| Crystal | Symmetry | Case | Theory | Result |
|---|---|---|---|---|
| Rb2AgNbS4 | Fddd | Ag on Nb's site | r2SCAN+rVV10 with HSE06 band edges | no. of unpaired electrons for defect charge +1 1; no. of unpaired electrons for defect charge 0 0.00; no. of unpaired electrons for defect charge -1 1; no. of unpaired electrons for defect charge -2 0.00 |
| Al$_{5}$C$_{3}$N | P6$_{3}$/mmc | Al vacancy defect (Vac$_\text{Al}$), 4f site at (1/3, 2/3, 0.05) | r2SCAN with HSE06 band edges | no. of unpaired electrons for defect charge -2 1; no. of unpaired electrons for defect charge -3 0.00 |